Computed values

Within r2SCAN+rVV10//rev-vdW-DF2, MoBr4 adsorbed on Mo(110) precovered with 8.0 N per nm² (1.12 nm² cell) (remark: the same calculation in rev-vdW-DF2 missed its lab check on clean surfaces; the layer rearranges into a higher form than its reference, and a lower one may exist; an adsorbed state may be short-lived; it may split as it lands) is found to have an adsorption energy (negative if bound) of -3.53 eV and a change in adsorption energy from the clean surface (positive if weaker) of 3.10 eV. SiH4 on O-capped TiN(111), one full O layer on the next layer's N sites (not dissociated, surface concentration 1.08E14 cm-2) was studied in RPA@PBEsol//r2SCAN+rVV10 (remark: not checked against measurements; an idealized termination), where its adsorption energy (negative if bound) equals -0.17 eV. Within RPBE-D3//r2SCAN+rVV10, O3(ads) on dehydrated amorphous SiO2, 1.4 free OH per 100 Å², strained Si exposed (not dissociated, surface concentration 0.69E14 cm-2) (remark: the same calculation in r2SCAN+rVV10 missed its lab check; one small patch, and a learned potential made the glass; the surface is metastable, as it has a lower form) is found to have an adsorption energy (negative if bound) of -0.43 eV. GaMe3 adsorbed on fluorinated bixbyite Y2O3(111), with 3.1 bridging F per nm² (coverage 0.52 per nm², intact) was studied in HSE06-D3//r2SCAN+rVV10 (remark: not checked against measurements), where its adsorption energy (negative if bound) equals -1.99 eV. Rh(acac)3 adsorbed on Rh(111) precovered with 1.3 acac per nm² (1.57 nm² cell, acac: acetylacetonate) was studied in rev-vdW-DF2 (remark: this method missed its lab check on clean surfaces), where its adsorption energy (negative if bound) equals -1.82 eV and its change in adsorption energy from the clean surface (positive if weaker) equals 0.62 eV. RhF6 adsorbed on Si-terminated MnP-type RhSi(011) (axes b < a < c) was studied in optB88-vdW//rev-vdW-DF2 (remark: the same calculation in rev-vdW-DF2 missed its lab check), where its adsorption energy (negative if bound) equals -6.59 eV and its formation energy (against Rh(s), HF(g) and H2(g)) equals 0.35 eV. O2/MoSi2(110) (tetragonal phase, Mo/Si-terminated) was studied in rev-vdW-DF2 (remark: this method missed its lab check; some starts fell apart, so it may be short-lived), where its adsorption energy (negative if bound) equals -2.80 eV and its formation energy (against H2O(g) and H2(g)) equals 2.05 eV. Al(CH3)3 adsorbed on Al-terminated θ-CuAl2(001) precovered with 2.2 dmap per nm² (1.83 nm² cell, dmap: 1-dimethylamino-2-propoxide) was studied in r2SCAN+rVV10//rev-vdW-DF2 (remark: the same calculation in rev-vdW-DF2 missed its lab check on clean surfaces; the surface itself rearranges), where its adsorption energy (negative if bound) equals -1.28 eV. Within RPBE//rev-vdW-DF2, Al(Me-amd)(C2H5)2 on the Al/Sc-terminated Al3Sc(111) surface (Me-amd: N,N'-dimethylacetamidinate) (remark: the same calculation in rev-vdW-DF2 missed its lab check) is found to have an adsorption energy (negative if bound) of 0.47 eV and a formation energy (against Al(s), CH4(g), NH3(g) and H2(g)) of 8.03 eV. Within RPBE-D3//r2SCAN+rVV10, TiCl4 adsorbed at the bare (110) facet of GaP (not dissociated, surface concentration 0.80E14 cm-2) (remark: the same calculation in r2SCAN+rVV10 missed its lab check) is found to have an adsorption energy (negative if bound) of -0.92 eV. hexafluoroacetylacetone (enol) adsorbed on bare Ir(111) (not dissociated, surface concentration 0.98E14 cm-2) was studied in r2SCAN+rVV10 (remark: this method missed its lab check), where its adsorption energy (negative if bound) equals -2.06 eV. Within vdW-DF2, aniline adsorbed on bare β-Mo2N(001) (coverage 0.69 per nm², intact) (remark: the same calculation in r2SCAN+rVV10 missed its lab check; the surface is metastable, as it has a lower form) is found to have an adsorption energy (negative if bound) of -1.13 eV.